thermal ALD of CoSi2 on Co/Si-terminated CoSi2(110) from Co(CO)3(NO), then SiCl4, then H2, doses: 10 Pa for 2 s then 100 Pa for 10 s then 100 Pa for 10 s, with 5 s purges
functional: a mean-field microkinetic model on r2SCAN+rVV10//rev-vdW-DF2 (worse than guessing on published processes)
remark: this model missed its lab check; the model has no sink for the precursor's carbon, so any that stays limits growth; saturation is unsure, as dense layers rebuild the surface; no growth of CoSi2, with solid SiO2 favoured; that may be false, as this functional puts deposition too far uphill; not yet steady
net Co deposition per ALD cycle at 400 °C: 0.030 atoms/nm²
net Si deposition per ALD cycle at 400 °C: 0.060 atoms/nm²

atomic layer deposition (thermal) of cobalt on Co(0001) from Co(tmeda)Cl2 and then (CH3)3CNH2, doses: 10 Pa for 2 s then 100 Pa for 10 s, with 5 s purges, tmeda: tetramethylethylenediamine
functional: a mean-field microkinetic model on RPBE//rev-vdW-DF2 (worse than guessing on published processes)
remark: this model missed its lab check; the model has no sink for the precursor's carbon, so any that stays limits growth; saturation is unsure, as dense layers rebuild the surface; no growth of Co; that may be false, as this functional puts deposition too far uphill
net Co deposition per ALD cycle at 100 °C: 0.00 atoms/nm²
net Co deposition per ALD cycle at 200 °C: 0.00 atoms/nm²
net Co deposition per ALD cycle at 300 °C: 0.00 atoms/nm²
net Co deposition per ALD cycle at 400 °C: 0.00 atoms/nm²